Simulation summary

crystal	system	method	remark	result
Y–Sc co-doped polar o-phase HfO$_{2}$ (Pca2_1) with Y on 6.25% and Sc on 6.25% of cation sites, compensated by vacancies on 3.12% of O sites	stress-free, Hf$_{28}$Y$_{2}$Sc$_{2}$O$_{62}$ SQS supercell, one configuration	r2SCAN+rVV10	-	effective coordination number of O 3.4; mean bond length of O 2.130 Å
diffusion of the Si vacancy along the coincidence interface of tetragonal WSi2(110) with Si-terminated 3C-SiC(111)	lattices matched 4:9 by surface cells, in-plane rotation 0.2°, SiC lattice strained to fit by -1.7% and -2.5%	r²SCAN	this method missed its lab check; an idealized interface	segregation energy from the same defect in bulk WSi2 (negative if bound) -0.40 eV
interstitial N$_{2}$ in a-InGaZnO$_{4}$ (cooling rate 3 K/ps)	adjacent to a void, where the charge 0 state is an N$_{2}$ molecule with no metal bound to either N, Fermi energy at the conduction band edge, relative to gaseous N$_{2}$	HSE06 (relaxed in HSE06)	a learned potential made the glass; not checked against measurements; without dispersion; one site in one model; includes a lasting rearrangement of the glass	formation energy (charge 0) 0.92 eV
amorphous In-Ga-Zn oxide (In:Ga:Zn = 2:1:3)	Zn atom (bonded to 4 O; 3.64 Å from the defect) at interstitial H (charge -1; as H on metal; nearest metals Zn at 1.7 Å, In at 2.0 Å, Zn at 3.0 Å, In at 3.0 Å and Zn at 3.5 Å)	LAK on r2SCAN geometries	such values missed their lab check; a learned potential made the glass; usually not the lowest form at this charge	quadrupole coupling C_Q of ⁶⁷Zn -27.9 MHz
intermediate of the gas-phase ligand exchange Ni(CH2CHCH2)Cp + AlH(CH3)2 → NiHCp + Al(CH2CHCH2)(CH3)2	singlet spin state, old bonds retained alongside the new	ωB97X-D3(BJ)	-	Al-C distance (bond that the reaction forms) 2.02 Å; Al-C Mayer bond order (bond that the reaction forms) 0.88
isolated system of one neutral calcium atom and one neutral hafnium atom	lowest electronic state found, relative to the separated-atom limit	scalar-relativistic ωB97M-V	not checked against measurements; lacks spin-orbit coupling, which matters here	interaction energy (1 Å apart) 142.7 eV; interaction energy (1.1 Å apart) 93.35 eV; interaction energy (1.2 Å apart) 61.97 eV; interaction energy (1.3 Å apart) 41.76 eV; interaction energy (1.4 Å apart) 28.38 eV; interaction energy (1.5 Å apart) 19.40 eV
gas-phase DI process e⁻ + FeCl$_{2}$(CO)$_{4}$ → 2e⁻ + FeCl$_{2}$(CO)$_{3}$⁺ + CO	-	PBE0-D3(BJ)//ωB97X-D3(BJ)	not checked against measurements; a ground state's spin is unsure	thermochemical threshold energy at 0 K 9.36 eV
($\bar{1}$11) crystal plane of beta-phase ZrF$_{4}$, as a surface	reaction Zr* + 4 F* + Hhfac(g) → Zr vacancy + ZrF3(hfac)(g) + HF(g) at a top Zr atom (originally bonded to 6 F), periodic surface cell, 1.80 nm² in area	rev-vdW-DF2//r2SCAN+rVV10	r2SCAN+rVV10 missed its lab check on which materials etch	overall reaction energy per atom removed 2.05 eV
reactant complex of the gas-phase oxidative addition Ir(acac)(CO) + N2H4 → Ir(acac)(NH2)2(CO)	singlet; acac: acetylacetonate	ωB97X-D3(BJ)	-	N-N distance (bond that the reaction breaks) 1.46 Å; N-N Mayer bond order (bond that the reaction breaks) 1.05; Ir-N distance (shorter bond that the reaction forms) 2.06 Å; Ir-N Mayer bond order (shorter bond that the reaction forms) 0.67; Ir-N distance (longer bond that the reaction forms) 3.00 Å; Ir-N Mayer bond order (longer bond that the reaction forms) 0.04
NH$_{3}$ on Ru(0001) at an initial Cp coverage of 1.9 nm⁻²	slab area 1.59 × 10⁻¹⁴ cm² per cell	rev-vdW-DF2	-	shortest bond from adsorbate N to surface Ru 2.21 Å; longest N-H bond length within the adsorbate 1.03 Å
polar o-ZrO$_{2}$ co-doped with cation-site Gd (12.5%) and anion-site F (6.25%)	0 GPa, Zr$_{28}$Gd$_{4}$O$_{60}$F$_{4}$ quasirandom supercell, single configuration, single domain, 1-axis on the long axis, 3-axis on the polarization vector as defined from cubic fluorite	GGA-PBEsol	not checked against measurements	piezoelectric constant d33 -2.3 pm/V; piezoelectric constant d31 -2.0 pm/V; piezoelectric constant d32 -2.3 pm/V; piezoelectric constant d15 -2.4 pm/V; piezoelectric constant d24 9.5 pm/V; piezoelectric constant d33,f of a clamped film (along c) -3.82 pm/V
GaAs	O substitutional on As, charge +1, atom: Ga with 1 O at 2.02 Å and 3 As at 2.45 to 2.51 Å, 2.0 Å from the defect	r2SCAN ΔSCF	such values missed their lab check, which had only other elements; one k-point can split like atoms by about 0.3 eV	core-level Ga 2p binding-energy shift (relative to the perfect crystal) 0.62 eV; initial-state part of the Ga 2p shift (relative to the perfect crystal) 0.44 eV; final-state (screening) part of the Ga 2p shift (relative to the perfect crystal) 0.18 eV
Al(C$_{2}$H$_{5}$)Cl$_{2}$ adsorbed on the Al/Ni-terminated NiAl(110) surface	-	r2SCAN+rVV10//rev-vdW-DF2	the same calculation in rev-vdW-DF2 missed its lab check	adsorption energy (negative if bound) -1.78 eV; formation energy (against Al(s), CH4(g), HCl(g) and H2(g)) -2.45 eV
isolated system of one neutral potassium atom and one neutral bismuth atom	lowest electronic state found, classical scattering, repulsive part of the potential, vs. center-of-mass energy	scalar-relativistic ωB97M-V	not checked against measurements	momentum-transfer cross section (at 100 eV) 5.17 Å²; momentum-transfer cross section (at 300 eV) 3.09 Å²; momentum-transfer cross section (at 1000 eV) 1.62 Å²; momentum-transfer cross section (at 3000 eV) 0.831 Å²
polar Pca2₁ phase of ZrO$_{2}$ with 6.25 cat.% Mg and compensating vacancies on 3.12% of O sites	stress-free, Zr$_{30}$Mg$_{2}$O$_{62}$ SQS supercell, one configuration	r²SCAN	not checked against measurements	Hill bulk modulus 192 GPa; Hill shear modulus 87 GPa
rutile SnO$_{2}$	missing Sn atom next to a missing O atom, charge -1, spin 1/2, about C1 symmetry, nucleus: Sn with 6 O at 1.93 to 2.13 Å, 2.09 Å from the atom with the most spin	DD-PBE0 on HSE06 geometries	the isotropic part lacks core polarization	isotropic ¹¹⁹Sn hyperfine coupling a 159 MHz; axial ¹¹⁹Sn hyperfine coupling b (A∥ = a + 2b) 6.16 MHz